First-principles data

[r2SCAN+rVV10] GaAs(110) passivated by one OH on each outermost Ga and one H on each outermost As, etch step *Ga + *AsH + HCl(g) + H2O(g) → *Ga-Cl + *AsH-H + H2O(g) (HCl splitting its H-Cl bond over Ga and AsH, with H2O as the proton's relay), 1.35 nm² supercell (remark: the surface is metastable, as it has a lower form): length of the new Ga-Cl bond in the product = 2.20 Å, length of the new As-H bond in the product = 1.50 Å